Computed values

Compound & Symmetry & System & Functional & Work function Φ [eV] \\
\hline
NbVCr & Imma & (211) surface & r²SCAN & 4.02 \\
NdFeGe$_{2}$ & P2$_{1}$/m & (111) surface & r²SCAN & 4.03 \\
Hf$_{2}$CuGe$_{4}$ & Cmcm & (010) surface & r²SCAN & 4.29 \\
Sc3IrZn2 & P-3m1 & (01-12) surface & r²SCAN & 3.86 \\
CaRhP & P2$_{1}$3 & (100) surface & r²SCAN & 3.63 \\
CsCl-type OsAl & - & (110) surface & r²SCAN & 4.90 \\
In$_{5}$Bi$_{3}$ & I4/mcm & (100) surface & LDA & 4.28 \\
Ho$_{6}$Tl$_{2}$C & Fm$\bar{3}$m & (331) surface & r²SCAN & 3.33 \\